First-principles data

Compound	Space group	System	Method	Remark	Result	experiment
BaHBr2	P2/m	neutral H vacancy, 32-atom cell	HSE06 hybrid DFT	-	computed width of the largest electronic gap close to EF 4.586 eV; computed ε(lowest unoccupied) − ε(highest occupied) 4.586 eV; total spin moment ms of the cell 1 μ_B; largest on-site spin moment 0.900 μ_B	-
rhombohedral Sc₄IrCo₂	R-3m, #166	Zn at the Co position, 1 of 8 replaced	HSE06 hybrid DFT	-	density of states N(E) averaged over approximately EF ± 0.4 eV 0.466 states/eV per atom	-
hexagonal SnAsSe₃	P6₃mc, #186	two-dimensional crystal, layer count 1	MS-PBEl	-	computed bandgap 0.00 eV	-
Sn3Si3C4Ge2	Cm	-	PET-OMat-S (machine-learned potential)	-	mean atomic volume 16.8 A^3/atom	-
Co4Cu	I4/mmm	-	PBEsol+DMFT	-	maximum long-time d-shell magnetic moment in the paramagnetic phase 0.969 μ_B; largest unscreened (instantaneous) d-shell local moment 1.657 μ_B	-
In2AlTe3	C2/m	-	HSE06+D3	-	computed bandgap 1.83 eV	-
hcp Li	P63/mmc	-	DFT (PBEsol)	-	cell length a 3.058 angstrom; lattice parameter c 4.984 angstrom; calculated density 0.571 g/cc; avg. NN distance rNN 3.054 angstrom; mean interatomic distance between lithium and its 12 nearest neighbouring atoms 3.056 angstrom	a = 3.111 Å (hexagonal), density 0.544 g/cm³ (hcp, 78 K, X-ray diffraction)
RuIr₈	-	film, in (110) orientation,, slab thickness ca. 12 Å, Miller indices {100} in the underlying cubic lattice, Au substitution at the outermost Ir positions	optB88-vdW	-	density of states N(E) averaged over approximately EF ± 0.2 eV 1.028 states/eV per atom	-
rhombohedral ScInSe₂	R3m, #160	(11-20) surface, 9.6 Å thick film	r2SCAN meta-GGA	-	γ_surf 0.51 J/m2	-
SrHfO3	R-3c	neutral Hf-on-Sr antisite, 40-atom cell, from the pure elements	r2SCAN+D3(BJ)	-	E_f 4.94 eV	-
CaScSe2	P4/nmm	-	rMS-RPBEl	-	density of states N(E) averaged over approximately EF ± 0.4 eV 0.377 states/eV per atom	-
TiCuAl2	R-3m	(11-20) surface, 5.6 Å film	HSE06 hybrid DFT	-	density of states N(E) averaged over approximately EF ± 0.2 eV 0.411 states/eV per atom	-
orthorhombic MoAl₂	Cmcm, #63	(001) surface, 9.2 Å thick film	r2SCAN meta-GGA	-	density of states N(E) averaged over approximately EF ± 0.2 eV 0.643 states/eV per atom	-
L12 TiAl₃	Pm-3m, #221	Re at the Al position, 1 of 24 replaced	vdW-DF2	doubtful: it includes the strain energy of another functional's geometry	ΔE_sub -0.45 eV	-
orthorhombic TaTi₃Co₁₂	Immm, #71	-	r2SCAN meta-GGA	doubtful	total magnetic moment per atom 0.89 μ_B/atom	-
orthorhombic LaGaO3	Pnma	Ti substituting for La, 1 in 8	r2SCAN meta-GGA	-	total spin moment ms of the cell 1 μ_B; largest on-site spin moment 0.830 μ_B	-
NaGaO2	Pna21	(010) surface, 10.8 Å film	HSE03	-	VBM depth below vacuum 6.62 eV	-
YInCu2Sn2S6	C2	-	HSE06 hybrid DFT	-	absorption edge at α = 10 μm⁻¹ 2.373 eV; 589 nm reflectivity 31.29 %; n(589 nm) 3.531; optical constant k at λ = 589 nm 0.156; n(193 nm) 2.183; optical constant k at λ = 193 nm 2.059	-
trigonal CoPdCuSn	P3m1, #156	(11-20) surface, 5.8 Å thick film	DFT (PBEsol)	-	total magnetic moment per atom 0.42 μ_B/atom	-
hexagonal Sc₆RhAs₂	P-62m, #189	(10-10) surface, 19.0 Å thick film	optB86b-vdW	-	vacuum work function 3.20 eV	-
trigonal CsRbMgFeH₆	P3m1, #156	-	PET-OMat-S (machine-learned potential)	-	G_VRH 10.82 GPa; Young's modulus E in the Hill approximation 27.62 GPa; maximum phonon frequency at Γ (simulation cell) 1538 1/cm; excess enthalpy over a mechanical mixture of P-3m1 Rb₂MgFeH₆ and P-3m1 Cs₂MgFeH₆ 1.454 meV/atom; ν_VRH 0.276; longitudinal wave speed cL in a polycrystal 3.360 km s⁻¹	-
In2Al2AsSb3	Cm	P substituting for As (next to 3 Al and 1 In), 1 in 6	r2SCAN meta-GGA	-	cell length a 7.630 angstrom; b lattice parameter 4.406 angstrom; lattice parameter c 29.06 angstrom; average of the 4 shortest interatomic distances from the doping site 2.563 angstrom; ΔV/V (per-atom volumes) -0.392 %	-
monoclinic Ag₂CdSiS₂Se₂	C2, #5	Mg at the Ag position, 1 of 8 replaced	r2SCAN meta-GGA	-	cell length a 12.83 angstrom; b lattice parameter 5.782 angstrom; lattice parameter c 5.782 angstrom; average of the 4 shortest interatomic distances from the doping site 2.531 angstrom; ΔV/V (per-atom volumes) 0.981 %	-
tetragonal Mo₃B₂	P4/mbm, #127	Y at the Mo position (6-fold site), 1 of 18 replaced	r2SCAN meta-GGA	-	density of states N(E) averaged over approximately EF ± 0.4 eV 0.465 states/eV per atom	-
B2 LiTl	-	(110) surface, 16.9 Å thick film	HSE06 hybrid DFT	-	vacuum work function 3.52 eV	-
monoclinic Mg₂La₃Ag	C2/m, #12	Hf at the La position (next to 4 Ag, 6 La and 4 Mg), 1 of 12 replaced	DFT (PBEsol)	-	density of states N(E) averaged over approximately EF ± 0.4 eV 1.046 states/eV per atom	-
monoclinic Ti₃Bi	C2, #5	neutral Ti vacancy (11-fold site), supercell of 32 atoms, under titanium-rich conditions	r2SCAN+D3(BJ)-ATM	doubtful: it includes the strain energy of another functional's geometry	E_f 2.05 eV	-
β-Al₂TiO₅	Cmcm, #63	Ni at the Al position, doped with 12.5% nickel	PBEsol+DMFT	doubtful: the result may owe much to the strain of another method's geometry	maximum long-time d-shell magnetic moment in the paramagnetic phase 2.681 μ_B; largest unscreened (instantaneous) d-shell local moment 2.731 μ_B	-
tetragonal BaNi₂SnSb	P4/nmm, #129	(100) surface, 4.5 Å thick film	HSE06 hybrid DFT	-	density of states N(E) averaged over approximately EF ± 0.2 eV 0.586 states/eV per atom	-
Nb3S4	P63/m	Gd substituting for Nb, 1 in 12	BEEF-vdW	doubtful: it includes the strain energy of another functional's geometry	ΔE_sub -1.04 eV	-
monoclinic Co₃CuNi	Cm, #8	-	DFT-LDA	-	density of states N(E) averaged over approximately EF ± 0.4 eV 1.098 states/eV per atom; spin polarisation of the electronic states near the Fermi level -70.58 %; largest on-site spin moment 1.697 μ_B	-
monoclinic Hf₃SnSe₈	P2/m, #10	two-dimensional crystal, layer count 1	rVV10	-	vacuum work function 5.89 eV	-